First-principles data

* rhombohedral lithium hexafluorophosphate (LiPF₆) (R-3): r2SCAN meta-GGA maximum phonon frequency 934 cm^-1, highest long-wavelength LO phonon frequency ωLO 934 cm^-1, average phonon frequency 412 cm^-1, equivalent Debye temperature for the first phonon frequency moment 790 K, largest gap in the vibrational density of states (VDOS) 141 cm^-1, zero-point energy (ZPE) 76.6 meV atom⁻¹
* CaMnSi2O6 (C2/c): r²SCAN+U magnetization M 0.00 μB/atom
* Sm3GaO6 (Cmc21): r2SCAN meta-GGA (remark: 4f levels left out) upper bound on the polarization switching barrier 237 meV atom⁻¹, upper bound on the polar well depth 237 meV atom⁻¹, upper bound on the theoretical polarization switching field 178 MV/cm, excess energy of the non-polar reference phase over the polar crystal 237 meV atom⁻¹
* orthorhombic CuLa₂CsTeS₃ (Cmcm): r²SCAN+rVV10 average on-site harmonic force constant for cesium 31 N/m, average on-site harmonic force constant for lanthanum 130 N/m, average on-site harmonic force constant for copper 41 N/m, average on-site harmonic force constant for tellurium 73 N/m, average on-site harmonic force constant for sulfur 97 N/m
* monoclinic sodium cyanamide (Na₂CN₂) (C2/m), 300 K: r2SCAN meta-GGA phonon frequency below which 50% of the heat is carried 121 cm^-1, phonon frequency below which 90% of the heat is carried 208 cm^-1
* trigonal BiGeSbO₆ (P312), 300 K: r2SCAN meta-GGA cubic force at classical thermal amplitudes (% of harmonic) 14, % of heat-carrying phonon scattering from 4ph processes 9, tunnelling contribution as a percentage of thermal conductivity 4
* monoclinic aluminum orthophosphate (AlPO₄) (P2₁): r2SCAN meta-GGA max. polar LO freq. 1282 cm^-1
* tetragonal Sr₂Ba₂As₂O (I4/mmm): r²SCAN+rVV10 rms displacement of O along c at 298 K 0.160 angstrom, O RMS displacement ⊥ c at 298 K 0.081 angstrom
* monoclinic BaCrAs₂O₈ (C2/m), 600 K: r²SCAN+U median velocity of phonons carrying heat along the best-conducting direction 2.2 km/s, median heat-carrier lifetime in the most thermally conductive direction 0.46 ps
* monoclinic BiAsSe₃ (P2₁/m): r²SCAN+rVV10 V/N 26.7 Å^3/atom
* orthorhombic NbCu₃Te₂S₂ (Cmm2): r2SCAN meta-GGA C11 98.1 GPa, C12 23.3 GPa, C13 19.9 GPa, C22 69.1 GPa, C23 16.0 GPa, C33 78.0 GPa
* monoclinic MnSrOSe (P2₁/m): r2SCAN meta-GGA formation energy per atom -2.07 eV/atom
* monoclinic Ca₂AsPO₇ (Cm), negative charge carriers (e⁻): HSE06+SOC maximum S²σ/τ at 300 K 3.0 ×10¹⁰ W/(m K² s), maximum S²σ/τ at 600 K 8.3 ×10¹⁰ W/(m K² s), maximum S²σ/τ at 900 K 14 ×10¹⁰ W/(m K² s)
* cubic intermetallic PdGa (P2₁3), hole carriers: HSE06+SOC Seebeck coefficient at 600 K and a carrier concentration of 1e+18 cm⁻³ 16 uV/K, Seebeck coefficient at 600 K and a carrier concentration of 1e+19 cm⁻³ 16 uV/K, Seebeck coefficient at 600 K and a carrier concentration of 1e+20 cm⁻³ 16 uV/K, Seebeck coefficient at 600 K and a carrier concentration of 1e+21 cm⁻³ 17 uV/K
* β-Ga2O3 (C2/m), electrons: r²SCAN+SOC maximum S²σ/τ at 300 K 2.1 ×10¹⁰ W/(m K² s), maximum S²σ/τ at 600 K 5.8 ×10¹⁰ W/(m K² s), maximum S²σ/τ at 900 K 11 ×10¹⁰ W/(m K² s)
* tetragonal Ag₂MgSnTe₄ (silver magnesium tin telluride) (I-42m): HSE06+SOC intrinsic thermopower at 600 K -294 uV/K, intrinsic thermopower at 900 K -148 uV/K